{"formula": "cubic nickel orthogermanate (Ni2GeO4)", "sg": "Fd-3m", "case": "(001)-plane biaxial strain: +1.5%", "xc": "DFT (r2SCAN)", "crystallographic density Dx [g/cm3]": 5.970, "avg. NN distance rNN [Å]": 1.864, "shortest bond length from Ge to its first coordination sphere [Å]": 1.793, "longest Ge bond length in the first coordination shell [Å]": 1.793, "out-of-plane strain normal to (001) [%]": -1.456}
{"formula": "rhombohedral Mn3PtN", "sg": "R-3m", "case": "(10-10)-plane biaxial strain: +2%", "xc": "DFT (PBEsol)", "remark": "doubtful", "strain energy per atom [meV per atom]": 7.169}
{"formula": "trigonal Ba3SrNb2O9", "sg": "P-3m1", "xc": "vdW-DF-cx", "computed minimum direct band gap [eV]": 2.993}
{"formula": "orthorhombic Cd3SeTe2", "sg": "Imm2", "case": "(010)-plane biaxial strain: +0.75%", "xc": "bond-order (force field)", "strain energy per atom [meV per atom]": 0.827, "mean in-plane stress σ∥ (positive = tensile) [GPa]": 0.543}